{"compound": "diamond cubic Si", "space_group": "Fd-3m", "system": "Au on Si's site next to Sn on Si's site, charge +1, spin 1, about C3v symmetry, nucleus: Si with 4 Si at 2.35 to 2.36 Å, 5.94 Å from the atom with the most spin, mean of 6 alike", "method": "DD-PBE0 on HSE06 geometries", "remark": "the ground state is unsure; the isotropic part lacks core polarization", "Fermi-contact hyperfine coupling a for silicon-29 [MHz]": -7.01, "anisotropic ²⁹Si hyperfine constant b (A∥ = a + 2b) [MHz]": -2.20}
{"compound": "4H-SiC", "space_group": "P6_3mc, hexagonal", "system": "Mg_Si-P_Si pair, 4H polytype, charge 0, spin 1/2, on the quasi-cubic site of Si and the quasi-cubic site of Si, about C1 symmetry, nucleus: Si with 4 C at 1.87 to 1.89 Å, 1.87 Å from the atom with the most spin", "method": "DD-PBE0 on HSE06 geometries", "remark": "the isotropic part lacks core polarization", "Fermi-contact hyperfine coupling a for silicon-29 [MHz]": 24.4, "anisotropic ²⁹Si hyperfine constant b (A∥ = a + 2b) [MHz]": 0.39}